Calculated properties

* GaYN2 in R3m: DFT-PBE (remark: doubtful) hole mass (harmonic mean over directions) 2.462 m_e
* BiSbTe3, free-standing 2D crystal: DFT-PBEsol hole mass (harmonic mean over directions) 0.475 m_e
* Mg2TiSiO6 in R3, +1.6% biaxial strain in the (10-10) plane, other dimensions held: DFT-PBE hole mass (harmonic mean over directions) 1.661 m_e, energy relative to the unstrained cell 5.558 meV/atom, mean in-plane stress, positive in tension 5.929 GPa
* CdHgTe4Zn2 in P3m1: DFT-PBE hole mass (harmonic mean over directions) 0.116 m_e
* K2LiS4V in Fddd: DFT (LDA) hole mass (harmonic mean over directions) 1.660 m_e
* ScTaO4 in P21, +4.5% biaxial strain in the (100) plane, other dimensions held: DFT (LDA) hole mass (harmonic mean over directions) 1.160 m_e, energy relative to the unstrained cell 62.74 meV/atom, mean in-plane stress, positive in tension 18.49 GPa
* AuInS3 in Cc, biaxial ε∥ = -1.5%, (001) plane: DFT-PBEsol (remark: doubtful) hole mass (harmonic mean over directions) 1.442 m_e
* indium oxide (In2O3) in P-3m1: DFT-PBE (remark: doubtful) hole mass (harmonic mean over directions) 0.255 m_e
* Cd2Mg3S3Se3Zn in Cm, +1.5% axial strain in the [010] direction: DFT-r2SCAN hole mass (harmonic mean over directions) 0.468 m_e, energy relative to the unstrained cell 0.896 meV/atom, uniaxial stress, positive in tension 0.809 GPa
* O8SnZr3 in R-3: PW91 hole mass (harmonic mean over directions) 3.453 m_e
* ordered ReSe1.5S0.5, free-standing 2D crystal, strained -1.5% along both in-plane axes: DFT-PBE hole mass (harmonic mean over directions) 1.448 m_e
* alpha-sodium metavanadate in C2/c, biaxial ε∥ = +1%, (001) plane: DFT-PBE (remark: doubtful) hole mass (harmonic mean over directions) 6.223 m_e
* GeMg2O6Sn in R3: DFT-PBEsol hole mass (harmonic mean over directions) 1.881 m_e
* Mg4Zn3O7 in Cm, +3% uniaxial strain along [001]: DFT (LDA) (remark: doubtful) hole mass (harmonic mean over directions) 1.095 m_e
* PbGe3Se4 in Pm, +3% biaxial strain in the (001) plane: r²SCAN+rVV10 hole mass (harmonic mean over directions) 0.743 m_e, energy relative to the unstrained cell 10.65 meV/atom, mean in-plane stress, positive in tension 2.217 GPa
* LaLuO8Ta2 in C2: DFT-PBEsol hole mass (harmonic mean over directions) 2.023 m_e